DFT results

- Nd(NH2SO3)3·2H2O in P-1, (01-1) surface, ending in O (out of HO) over H, H (out of HO) and HSO: r²SCAN+rVV10 outward displacement of the outermost O atoms relative to the slab centre 0.01 Å
- Fe₅O₈ (iron oxide) in C2/m, (111)-oriented surface, top layer O, then Fe₂O₂, O and Fe: r²SCAN outward displacement of the outermost O atoms relative to the slab centre 0.04 Å
- Ce-Tl compound Ce₅Tl₃ in I4/mcm, (211)-oriented surface, top layer Ce, then Ce: r²SCAN outward displacement of the outermost Ce atoms relative to the slab centre -0.48 Å
- NdNiB₅O₁₀(10-2) in P2₁/c, top layer O, then Nd: r²SCAN+U outward displacement of the outermost O atoms relative to the slab centre -0.16 Å
- TaTe4 in P4/ncc, (110) surface, ending in 2 Te over Te: r²SCAN+rVV10 outward displacement of the outermost Te atoms relative to the slab centre 0.01 Å
- LaPdP (lanthanum palladium phosphide) in P6₃/mmc, (10-10)-oriented surface, top layer PdP, then 2 La: r²SCAN outward displacement of the outermost Pd atoms relative to the slab centre -0.19 Å, outward displacement of the outermost P atoms relative to the slab centre -0.18 Å
- Y₃RhSi₃ (yttrium rhodium silicide) in C2/m, (20-1)-oriented surface, top layer Y, then YSi: r²SCAN outward displacement of the outermost Y atoms relative to the slab centre -0.06 Å
- tolovkite (IrSbS) in P2₁3, (110)-oriented surface, top layer S, then Ir: r²SCAN outward displacement of the outermost S atoms relative to the slab centre -0.24 Å
- Mn₂Fe₂₁B₆ (manganese iron boride) in Fm-3m, (100)-oriented surface, top layer a half-occupied layer of Mn, then B: r²SCAN outward displacement of the outermost Mn atoms relative to the slab centre -0.13 Å
- Y₃Zn₄Si₄ (yttrium zinc silicide) in Immm, (100)-oriented surface, top layer Y₃Zn₄Si₄, then Y₃Zn₄Si₄: r²SCAN outward displacement of the outermost Y atoms relative to the slab centre -0.09 Å, outward displacement of the outermost Si atoms relative to the slab centre -0.01 Å
- Y₄Fe₃B₆ (yttrium iron boride) in C2/m, (110)-oriented surface, top layer a half-occupied layer of B, then Y, Y, 2 B and Fe: r²SCAN outward displacement of the outermost B atoms relative to the slab centre -0.16 Å
- Au2P3 in C2/m, (111) surface, ending in half a plane of Au over P: r²SCAN outward displacement of the outermost Au atoms relative to the slab centre -1.08 Å
- RbMnO₂ (rubidium manganese oxide) in P-1, (100)-oriented surface, top layer Rb, then Rb and Rb: r²SCAN+U outward displacement of the outermost Rb atoms relative to the slab centre -0.08 Å
- PdSi₃P₄(102) in I-42m, top layer PdSi₃P₄, then PdSi₃P₄: r²SCAN outward displacement of the outermost Pd atoms relative to the slab centre -0.60 Å
- Ba-Ca-Mg compound BaCa₂Mg₉ in R-3m, (10-11)-oriented surface, top layer a half-occupied layer of Ba, then Mg: r²SCAN outward displacement of the outermost Ba atoms relative to the slab centre -0.12 Å
- Sr₂CoF₆ (strontium cobalt fluoride) in P2₁/c, (10-2)-oriented surface, top layer F, then F and Sr: r²SCAN+U outward displacement of the outermost F atoms relative to the slab centre -0.37 Å
- Ba₃Si₄P₆(001) in P2₁/m, top layer 2 P, then Ba: r²SCAN outward displacement of the outermost P atoms relative to the slab centre 0.08 Å
- Ba2LaTaO6 in C2/m, (001) surface, ending in half a plane of La over O: r²SCAN outward displacement of the outermost La atoms relative to the slab centre -0.21 Å
- Ba₄Y₂Fe₂O₁₁ (barium yttrium iron oxide) in Pmc2₁, (010)-oriented surface, top layer O, then 2 O: r²SCAN+U outward displacement of the outermost O atoms relative to the slab centre -0.35 Å
- manganese disulphide (MnS₂) in Pnnm, (010)-oriented surface, top layer S, then Mn: r²SCAN outward displacement of the outermost S atoms relative to the slab centre 0.13 Å
- In2O3 in Pbca, (001) surface, ending in O over In and O: r²SCAN outward displacement of the outermost O atoms relative to the slab centre -0.04 Å
- Ti2AlN in R-3m, (10-14) surface, ending in Ti over AlN: r²SCAN outward displacement of the outermost Ti atoms relative to the slab centre -0.08 Å
- Ag₃SbSe₂S₂(001) in C2, top layer a half-occupied layer of Ag, then Se: r²SCAN+rVV10 outward displacement of the outermost Ag atoms relative to the slab centre -1.04 Å
- diarsenic triselenide (As₂Se₃) in C2/m, (100)-oriented surface, top layer Se, then As: r²SCAN+rVV10 outward displacement of the outermost Se atoms relative to the slab centre 0.01 Å